First-principles data

r2SCAN gives the (102) surface of Zr2CuGe4 in Amm2, no. 38 a specific surface energy of 0.6 J m⁻².
r2SCAN predicts that the (11-22) surface of Ca3Si4 in P6_3/m, no. 176 has a specific surface energy of 1.0 J m⁻².
r2SCAN gives the (331) surface of half-Heusler ScAuSn (remark: may be polar) a specific surface energy of 1.4 J m⁻².
r2SCAN gives the (30-31) surface of NdVGe3 in P6_3/mmc, no. 194 a specific surface energy of 1.2 J m⁻².
r2SCAN gives the (111) surface of HfZn in Pm-3m, no. 221 a specific surface energy of 2.1 J m⁻².
r2SCAN gives the (100) surface of Li2BiTe3 in P-1 a specific surface energy of 0.2 J m⁻².
r2SCAN predicts that the (131) surface of Sc5O6 in C2/m, no. 12 has a specific surface energy of 1.1 J m⁻².
r2SCAN+U gives the (11-22) surface of SrMn2F6 in P-31m, no. 162 a specific surface energy of 0.5 J m⁻².
r2SCAN predicts that the (010) surface of Ti2Cr3Pt3 in Pmmm has a specific surface energy of 2.2 J m⁻².
r2SCAN+D4 gives the (021) surface of P4O3S6 in P2_1/m, no. 11 a specific surface energy of 0.1 J m⁻².
r2SCAN gives the (100) surface of Ca6ZrO8 in Fm-3m a specific surface energy of 0.8 J m⁻².
r2SCAN gives the (310) surface of V5Pt in C2/m a specific surface energy of 2.8 J m⁻².
r2SCAN predicts that the (001) surface of ZrNiZn4 in Cmcm, no. 63 (spin polarisation off) has a specific surface energy of 1.4 J m⁻².
r2SCAN predicts that the (110) surface of Fe8Co2Ga in C2/m has a specific surface energy of 2.5 J m⁻².
r2SCAN gives the (111) surface of RuIn3 in P4_2/mnm, no. 136 a specific surface energy of 1.1 J m⁻².
r2SCAN gives the (001) surface of scheelite-type BaWO4 in I41/a a specific surface energy of 0.5 J m⁻².